Ti3Te [Pm-3m] by WC (remark: doubtful) -> mean Fermi velocity 2.509 10⁵ m/s
Po1 Zr1 [P63/mmc] by r2SCAN (remark: doubtful) -> mean Fermi velocity 3.609 10⁵ m/s
Ba2 Ga1 Pt1 [R3m] by HISS (remark: doubtful) -> mean Fermi velocity 2.976 10⁵ m/s
Al3 Zn1 [P4/mmm] by PBEsol (remark: doubtful) -> mean Fermi velocity 10.28 10⁵ m/s
Hf2 Mn1 Rh1 [P4/mmm] by HSE06 (remark: doubtful) -> mean Fermi velocity 4.777 10⁵ m/s
Ba3 Ca1 [P4/mmm] by r2SCAN+SOC (remark: doubtful) -> mean Fermi velocity 1.930 10⁵ m/s
Fe2 Sc1 V1 [P4/mmm] by LDA (remark: doubtful) -> mean Fermi velocity 1.908 10⁵ m/s
Al1 Pd1 Zr2 [P4/mmm] by LDA (remark: doubtful) -> mean Fermi velocity 3.247 10⁵ m/s
Sn3 Te1 [P4/mmm] by r2SCAN (remark: doubtful) -> mean Fermi velocity 8.549 10⁵ m/s
Co1 Mo1 Ti1 V1 [F-43m] by HSE06 (remark: doubtful) -> mean Fermi velocity 3.137 10⁵ m/s
Pd3Ag [Pm-3m] by r2SCAN+SOC (remark: doubtful) -> mean Fermi velocity 3.056 10⁵ m/s
Al2 Rh1 Ta1 [P4/mmm] by SOGGA (remark: doubtful) -> mean Fermi velocity 5.027 10⁵ m/s
Ba1 Bi3 [Pm-3m] by TASK (remark: doubtful) -> mean Fermi velocity 7.374 10⁵ m/s
Ga1 Mg3 [P-6m2] by LDA (remark: doubtful) -> mean Fermi velocity 9.556 10⁵ m/s
Bi1 Cd1 Sb1 [P3m1] by r2SCAN (remark: doubtful) -> mean Fermi velocity 8.164 10⁵ m/s
Au1 Ca2 Pt1 [P4/mmm] by HSE06 -> mean Fermi velocity 8.588 10⁵ m/s